Computed values

Q: What does r²SCAN give for C (Fd-3m) (in compression along [100], other stresses relaxed)?
A: The shortest C-C distance (among the unstrained crystal's neighbours, at the highest stress) is 1.53 Å and the longest C-C distance (among the unstrained crystal's neighbours, at the highest stress) is 1.53 Å.